Calculated properties

Within r2SCAN, Ni14GaSn in P4/mmm is found to have a plasma frequency ωp of 4.22 eV, a vF,rms of 2.73 ×10⁵ m/s, a ρ·λ of 10.4 ×10⁻¹⁶ Ω m², a smallest intraband plasma frequency of 3.79 eV, a plasma frequency along the direction where it is highest of 4.42 eV and a resistivity × MFP along the best axis of 9.81 ×10⁻¹⁶ Ω m².

Within HSE06, CeMn2SnO6 in R3 is found to have a calculated band-gap energy of 2.5 eV.

Ca2LaN2 in R-3m was studied in r2SCAN+rVV10, where its shear elastic modulus equals 17.4 GPa, its Young's modulus E equals 46.7 GPa, its Poisson ratio (ν) equals 0.35, its D_calc equals 3.72 g/cc, its K equals 47.1 GPa and its universal anisotropy equals 23.

Within r2SCAN, La2CoNi3P4 in P-4m2 is found to have a saturation magnetization of 0.12 T and a P(EF) of 13 %.